- OH-terminated α-cristobalite SiO<sub>2</sub>(101) with 4.9 single Si-OH groups per nm², band of the rock of CH3 bonded to Al (mixed with the motion of the slab's own bonds; 2 modes per cell) at the reacting site after the step O-SiMe3* + AlMe2(OiPr) → O-AlMe(OiPr)* + SiMe4 (earlier: SiMe3(NMe2) binds at O-H and loses NMe2 as HNMe2), 1.6 nm² cell: rev-vdW-DF2 (remark: such values missed their lab check in r2SCAN+rVV10; the product may have lower forms; less sure, as it couples to atoms that were held) intensity-weighted band centre (harmonic) 640 cm-1